DFT results

According to PBEsol, Si: silicon with 1 B and 1 H added, and 3 Si removed, structure 939a76 has a net change in energy since the start of -1.61 eV.